First-principles data

Formula & Case & Method & Remark & θ_tilt of the chains (vs surface normal) [°] \\
\hline
bare Ni(111) & ordered monolayer of the phosphonic acid C8H19O3P (R-PO(OH)2 → RPO3* + H2, R = octyl), 3.21 molecules per nm², 1 per cell & rev-vdW-DF2 & this kind of calculation missed its lab check; such tilts were far too large & 57 \\
clean Rh(111) single-crystal surface & ordered monolayer of the alkyne C14H26 (R-C≡CH → RCC* + ½ H2, R = dodecyl), 4.02 molecules per nm², 1 per cell & rev-vdW-DF2 & this kind of calculation missed its lab check; such tilts were far too large & 46 \\
bare Pt(111) & ordered monolayer of the carboxylic acid C13H23F3O2 (R-COOH → RCOO* + ½ H2, R = 12,12,12-trifluorododecyl), 5 molecules per nm², 1 per cell & rev-vdW-DF2 & this kind of calculation missed its lab check; such tilts were far too large & 31 \\
bare GaN(101̄0) surface & ordered monolayer of the amine C18H39N (R-NH2 → RNH2*, R = octadecyl), 3.04 molecules per nm², 1 per cell & rev-vdW-DF2 & this kind of calculation missed its lab check; such tilts were far too large; protons moved, so the layer isn't quite the equation's product & 58 \\
bare WC(0001), ending in W & ordered monolayer of the phosphonic acid C4H11O3P (R-PO(OH)2 → RPO3H* + ½ H2, R = butyl), 3.42 molecules per nm², 1 per cell & rev-vdW-DF2 & this kind of calculation missed its lab check; such tilts were far too large & 52 \\
clean Ir(111) single-crystal surface & ordered monolayer of the carboxylic acid C12H22O2 (R-COOH → RCOO* + ½ H2, R = undec-10-enyl), 3.93 molecules per nm², 1 per cell & rev-vdW-DF2 & this kind of calculation missed its lab check; such tilts were far too large & 46 \\
α-Al₂O₃ (surface orientation (11̄02), no adsorbates) & ordered monolayer of the sulfonic acid C8H18O3S (R-SO3H → RSO3* + H*, R = octyl, H* on a surface anion), 4.11 molecules per nm², 1 per cell & rev-vdW-DF2 & this kind of calculation missed its lab check; such tilts were far too large & 41 \\
clean Au(111) single-crystal surface & ordered monolayer of the phosphonic acid C11H25O3P (R-PO(OH)2 → RPO3H* + ½ H2, R = undecyl), 4.58 molecules per nm², 1 per cell & rev-vdW-DF2 & this kind of calculation missed its lab check; such tilts were far too large; without the herringbone reconstruction & 38 \\
β-Si3N4(0001) with 6.0 OH and 6.0 NH per nm² & ordered monolayer of the aminosilane C15H36N2Si (O-H* + R-SiMe2(NMe2) → O-SiMe2R* + HNMe2, R = 11-aminoundecyl), 2 molecules per nm², 1 per cell & rev-vdW-DF2 & this kind of calculation missed its lab check; such tilts were far too large & 67 \\
clean Al(111) single-crystal surface & ordered monolayer of the phosphonic acid C11H23O3P (R-PO(OH)2 → RPO3H* + ½ H2, R = undec-10-enyl), 3.63 molecules per nm², 1 per cell & rev-vdW-DF2 & this kind of calculation missed its lab check; such tilts were far too large & 52 \\
clean Ru(0001) single-crystal surface & ordered monolayer of the phosphonic acid C6H2F5O3P (R-PO(OH)2 → RPO3H* + ½ H2, R = pentafluorophenyl), 2.65 molecules per nm², 1 per cell & rev-vdW-DF2 & this kind of calculation missed its lab check; such tilts were far too large & 2 \\
clean Ta(110) single-crystal surface & ordered monolayer of the carboxylic acid C7H5F9O2 (R-COOH → RCOO* + ½ H2, R = 1H,1H,2H,2H-perfluorohexyl), 2.61 molecules per nm², 1 per cell & rev-vdW-DF2 & this kind of calculation missed its lab check; such tilts were far too large; a carboxylate has bent over, and binds through its carbon too & 59 \\